First-principles data

Formula	Symmetry	Functional	Result
La2Pd3Si	Fmmm	r²SCAN	principal component of the electric field gradient at the silicon site 2.07 ×10²¹ V/m²; silicon electric field gradient (EFG) asymmetry parameter 0.33
In2FeTeSe3	P1	r2SCAN+rVV10	principal component of the electric field gradient at the iron site 14.8 ×10²¹ V/m²; iron electric field gradient (EFG) asymmetry parameter 0.58; principal component of the electric field gradient at the tellurium site -29.9 ×10²¹ V/m²; tellurium electric field gradient (EFG) asymmetry parameter 0.43
Ni2PdGe4	R-3m	r²SCAN	principal component of the electric field gradient at the nickel site -0.27 ×10²¹ V/m²; nickel electric field gradient (EFG) asymmetry parameter 0.00; Ni quadrupolar coupling constant CQ (absolute value) 1.06 MHz; maximum nickel nuclear quadrupole resonance (NQR) frequency 0.529 MHz; principal component of the electric field gradient at the palladium site -8.65 ×10²¹ V/m²; palladium electric field gradient (EFG) asymmetry parameter 0.00
RhSi3P3	P1	r²SCAN	principal component of the electric field gradient at the rhodium site 6.17 ×10²¹ V/m²; rhodium electric field gradient (EFG) asymmetry parameter 0.61
CaFeSn2O6 (calcium iron tin oxide)	P42/nmc	r2SCAN+U	principal component of the electric field gradient at the calcium site 4.78 ×10²¹ V/m²; calcium electric field gradient (EFG) asymmetry parameter 0.62; Ca quadrupolar coupling constant CQ (absolute value) 4.72 MHz; maximum calcium nuclear quadrupole resonance (NQR) frequency 0.970 MHz; principal component of the electric field gradient at the tin site -4.68 ×10²¹ V/m²; tin electric field gradient (EFG) asymmetry parameter 0.51
Al2CuIr2NiTi2	P-4m2	r²SCAN	principal component of the electric field gradient at the aluminum site -0.16 ×10²¹ V/m²; aluminum electric field gradient (EFG) asymmetry parameter 0.84; Al quadrupolar coupling constant CQ (absolute value) 0.559 MHz; maximum aluminum nuclear quadrupole resonance (NQR) frequency 0.152 MHz
Hf-Zr compound HfZr	P-6m2	r²SCAN	principal component of the electric field gradient at the hafnium site 11.3 ×10²¹ V/m²; hafnium electric field gradient (EFG) asymmetry parameter 0.00; Hf quadrupolar coupling constant CQ (absolute value) 918 MHz; maximum hafnium nuclear quadrupole resonance (NQR) frequency 197 MHz; principal component of the electric field gradient at the zirconium site 3.58 ×10²¹ V/m²; zirconium electric field gradient (EFG) asymmetry parameter 0.00
TlKTeCl6	P-31c	r2SCAN+rVV10	principal component of the electric field gradient at the potassium site 1.14 ×10²¹ V/m²; potassium electric field gradient (EFG) asymmetry parameter 0.00; K quadrupolar coupling constant CQ (absolute value) 1.66 MHz; maximum potassium nuclear quadrupole resonance (NQR) frequency 0.832 MHz; principal component of the electric field gradient at the thallium site 4.86 ×10²¹ V/m²; thallium electric field gradient (EFG) asymmetry parameter 0.00